Compound & System & Theory & Result \\
\hline
gaseous LaI2(OH) & name: hydroxodiiodolanthanum & ωB97M-V//ωB97X-D3(BJ) & La 5d character of the excess-electron orbital in the relaxed anion 46 %; La 6s character of the excess-electron orbital in the relaxed anion 41 %; proportion of the additional electron's orbital in the relaxed negative ion not described by the free atoms' occupied shells 12 %; r$_{rms}$ (added-electron orbital, anion at its optimized geometry) 2.4 angstrom \\
gaseous LaCl3(NH3) & name: amminetrichlorolanthanum & ωB97M-V//ωB97X-D3(BJ) & La 5d character of the excess-electron orbital in the relaxed anion 40 %; La 6s character of the excess-electron orbital in the relaxed anion 36 %; proportion of the additional electron's orbital in the relaxed negative ion not described by the free atoms' occupied shells 19 %; r$_{rms}$ (added-electron orbital, anion at its optimized geometry) 2.6 angstrom \\
gaseous LaHCl2 & name: dichlorohydridolanthanum & ωB97M-V//ωB97X-D3(BJ) & La 5d character of the excess-electron orbital in the relaxed anion 44 %; La 6s character of the excess-electron orbital in the relaxed anion 39 %; proportion of the additional electron's orbital in the relaxed negative ion not described by the free atoms' occupied shells 16 %; r$_{rms}$ (added-electron orbital, anion at its optimized geometry) 2.4 angstrom \\
gaseous LaCl3(OH2) & name: aquatrichlorolanthanum & ωB97M-V//ωB97X-D3(BJ) & La 5d character of the excess-electron orbital in the relaxed anion 46 %; La 6s character of the excess-electron orbital in the relaxed anion 39 %; proportion of the additional electron's orbital in the relaxed negative ion not described by the free atoms' occupied shells 13 %; r$_{rms}$ (added-electron orbital, anion at its optimized geometry) 2.4 angstrom \\
gaseous LaCp & name: (cyclopentadienyl)lanthanum & ωB97M-V//ωB97X-D3(BJ) & La 5d character of the excess-electron orbital in the relaxed anion 73 %; La 6s character of the excess-electron orbital in the relaxed anion 12 %; C 2p character of the excess-electron orbital in the relaxed anion 8 %; proportion of the additional electron's orbital in the relaxed negative ion not described by the free atoms' occupied shells 8 %; r$_{rms}$ (added-electron orbital, anion at its optimized geometry) 2.2 angstrom \\